Simulation summary

SrCuP in P63/mmc was studied in DFT-r2SCAN, where its average second-order on-site IFC of Sr atoms equals 81 N/m, its average second-order on-site IFC of Cu atoms equals 81 N/m and its average second-order on-site IFC of P atoms equals 118 N/m. Ba₄BiAsO in I4mm was studied in r2SCAN+rVV10, where its average second-order on-site IFC of Ba atoms equals 61 N/m, its average second-order on-site IFC of Bi atoms equals 52 N/m, its average second-order on-site IFC of As atoms equals 49 N/m and its average second-order on-site IFC of O atoms equals 77 N/m. TmBi in Fm-3m was studied in r2SCAN+rVV10, where its average second-order on-site IFC of Tm atoms equals 93 N/m and its average second-order on-site IFC of Bi atoms equals 111 N/m. the strontium copper oxide Sr₂CuO₃ in Immm was studied in DFT-r2SCAN, where its average second-order on-site IFC of Sr atoms equals 130 N/m, its average second-order on-site IFC of Cu atoms equals 225 N/m and its average second-order on-site IFC of O atoms equals 129 N/m. Within r2SCAN+rVV10, the silver iodide AgI in F4̄3m is found to have an average second-order on-site IFC of Ag atoms of 41 N/m and an average second-order on-site IFC of I atoms of 68 N/m. Within r2SCAN+rVV10, ErSCl in Pmmn is found to have an average second-order on-site IFC of Er atoms of 153 N/m, an average second-order on-site IFC of S atoms of 125 N/m and an average second-order on-site IFC of Cl atoms of 71 N/m. the indium aluminum arsenide InAlAs₂ in R3m was studied in r2SCAN+rVV10, where its average second-order on-site IFC of In atoms equals 150 N/m, its average second-order on-site IFC of Al atoms equals 142 N/m and its average second-order on-site IFC of As atoms equals 165 N/m. Within r2SCAN+rVV10, AlSiAsS in P3m1 is found to have an average second-order on-site IFC of Al atoms of 178 N/m, an average second-order on-site IFC of Si atoms of 218 N/m, an average second-order on-site IFC of As atoms of 176 N/m and an average second-order on-site IFC of S atoms of 147 N/m.